Computed values

formula, system, method, remark, "optical effective mass along the c axis (undoped host, rigid bands, same electron concentration) [mₑ]", "optical effective mass perpendicular to the c axis (undoped host, rigid bands, same electron concentration) [mₑ]"
"ZnO:P (P63mc, [P] = 1.2×10²¹ cm⁻³, 2.78% of Zn sites)", "periodic array of neutral dopants, undoped r2SCAN lattice, site symmetry m, no SOC", TASK on r2SCAN geometries, "the same calculation in HSE06 missed its lab check; another form is close in energy, and other methods may prefer it", 0.447, 0.467
Zn2SnO4 (P4122) with Ta on 12.5% of the Sn sites (1.5×10²¹ cm⁻³), "periodic array of neutral dopants, at the undoped r2SCAN lattice, no spin-orbit coupling", r2SCAN, the same calculation in HSE06 missed its lab check, 0.465, 0.474